CuFe$_2$Se$_4$ (C2/m) was studied in r2SCAN, where its volume equals 18.3 Å³/atom.
Within optB88-vdW, NiAs-type IrSn is found to have a K$_0$ of 158 GPa.
Within HSE06, Hf$_3$In$_5$ (Pmmm) is found to have a computed band-gap energy of 0.00 eV.
Mn$_4$Al$_4$Si$_3$Ge (I4mm) (ferromagnetic configuration) was studied in v2-sregTM, where its density of states within about 0.4 eV of the Fermi energy equals 0.377 states/eV per atom, its spin polarization near the Fermi level equals -34.89 % and its highest spin moment of any atom equals 1.730 μB.
Within MACE-MPA-0+D3(BJ) (machine-learned potential), CuSiBiS (R3m) is found to have a c$_{44}$ of 15.82 GPa, a Hill-averaged Poisson ratio of 0.354, a speed of sound (longitudinal, polycrystalline) of 3.870 km s⁻¹, a v$_t$ (polycrystal) of 1.841 km s⁻¹ and a Debye characteristic temperature from elastic data of 218.4 K.
WMo3Se3Te5 (P3m1) (-3% biaxial strain in the (0001) plane) was studied in rev-vdW-DF2 (remark: doubtful), where its elastic strain energy equals 24.89 meV/atom.
Within PET-OMat-S (machine-learned potential), Mn3Sn (Pm-3n) (on the lattice of V3Sn) is found to have a speed of sound (longitudinal, polycrystalline) of 3.360 km s⁻¹, a v$_t$ (polycrystal) of 1.639 km s⁻¹ and a Debye characteristic temperature from elastic data of 220.9 K.
TiMo$_4$Al (C2/m) (under uniaxial strain of +0.75% in the [001] direction) was studied in PBEsol, where its computed band-gap energy equals 0.00 eV.